First-principles data

| compound | space group | system | method | result | lab value |
|---|---|---|---|---|---|
| paratellurite (TeO₂) | - | temperature: 300, bands: hse06, carriers: holes, doping: 19 | phonons at Γ and the response to a field (r²SCAN) | low-frequency dielectric constant used as input to AMSET 21.2; effective POP energy 50 meV | - |
| hexagonal H6 K2 Ti1 | P-62m, No. 189 | - | r²SCAN+rVV10 | cell volume per atom 11.2 Å^3/atom | - |
| monoclinic Cl1 F5 Pb2 Sn1 | Cm, No. 8 | - | r²SCAN+rVV10 | cell volume per atom 17.3 Å^3/atom | - |
| trigonal Ba1 Se6 Ti3 | P-31m, No. 162 | - | DFT-PBEsol | net magnetic moment μ 0.00 Bohr magnetons per atom | - |
| cubic Ag1 Cl6 Rb2 Sc1 | Fm-3m, No. 225 | - | r²SCAN+rVV10 with independent particles and HSE06's gap, at 589 nm | Δn at 589 nm (for hν < direct Eg) 0.000; refractive index n at 589 nm (below the direct band gap) 1.80 | - |
| tetragonal ordered Mg₀.₇₅Zn₀.₂₅O | I4/mmm, No. 139 | temperature: 300, carriers: holes, doping: 19 | DFT-r2SCAN | high-frequency dielectric constant used as input to AMSET 3.4; low-frequency dielectric constant used as input to AMSET 12.3; effective POP energy 78 meV; P-wave modulus (AMSET input) 330 GPa | - |
| tetragonal Fe1 O4 Ru1 Sr2 | I4/mmm, No. 139 | - | DFT-r2SCAN | electron effective mass for density of states calculations 0.966 m_0; m*e along the lightest axis 0.22 m_0; m*e along the heaviest axis 1.149 m_0; vertical energy gap from the conduction band edge to the next band up 0.29 eV; m*_DOS,h 4.728 m_0; smallest principal effective mass of holes 0.19 m_0 | - |
| I-AuBr | - | - | r²SCAN+D4 | E_form -0.11 eV/atom | AuBr (phase not stated): formation enthalpy -3.4 kcal/mol (298 K) |